[transition-state theory on optB88-vdW//r2SCAN+rVV10 (no better than guessing on published processes)] bare Ru(0001) vs. a-SiO2 (4.1 OH/nm²), initial uptake of bis(ethylcyclopentadienyl)ruthenium after the inhibitor benzotriazole (100 Pa; a layer with a one-molecule gap in each cell wherever it stays), partial pressure of the precursor: 10 Pa (remark: r2SCAN+rVV10 missed its lab check on sticking probabilities; first steps on ideal surfaces, not a film's selectivity; one patch of a glass that a learned potential made; the slab has a lower form; this approach missed its lab check on selectivity; uptake on Ru(0001) may be too high; uptake on SiO2 may be too low): log10 of the relative uptake rate on Ru(0001) versus SiO2 at 250 °C = 14.2, log10 of the relative uptake rate on Ru(0001) versus SiO2 at 350 °C = 12.4